Simulation summary

Calculations on HgPb3Se3Te (R3m) (P = 6 GPa) with HSE06 hybrid DFT (remark: doubtful) yield a calculated energy gap of 0.36 eV.
Calculations on WMo4 (C2/m) with HSE06 hybrid DFT yield a calculated energy gap of 0.00 eV.
With HSEsol, we obtain for TiVTa2C4 (P2/m) a calculated energy gap of 0.00 eV.
Calculations on GeS (Cmc21) (lattice fixed to that of SnS) with optB86b-vdW yield a calculated energy gap of 1.54 eV. Measurements on unstrained GeS (phase not stated) find a band gap of 1.65 eV (indirect, bulk).
With HSE06 hybrid DFT, we obtain for Sr3CaSe8 (P2) a calculated energy gap of 1.45 eV.
With v2-sregTM, we obtain for Sr10MgCd (I4/mmm) a calculated energy gap of 0.00 eV.
Calculations on ScInN2 (Cm) with HSE06 hybrid DFT yield a calculated energy gap of 2.55 eV.
With r2SCAN meta-GGA, we obtain for InGa3PSb2As (Pmm2) (-3% strain applied along the [001] axis) a calculated energy gap of 0.28 eV.
Calculations on Nb5Pt3 (Cmmm) with optB88-vdW yield a calculated energy gap of 0.00 eV.
With HSE06 hybrid DFT, we obtain for Mg3Zn2Se2Te3 (Imm2) a calculated energy gap of 2.56 eV.
Calculations on Cs2AlF5 (P4/mmm) with DSH yield a calculated energy gap of 11.76 eV.
Calculations on Ag3Pt (I4/mmm) with WC yield a calculated energy gap of 0.00 eV.